DFT results

## tetragonal OsTl2 (I4/mmm, tetragonal)
r2SCAN results
density: 15.10 g/cm³
mean distance to the nearest neighbour: 2.889 Å
lattice constant a: 3.181 Å
mean distance from the Tl site to its 14 nearest neighbours: 3.360 Å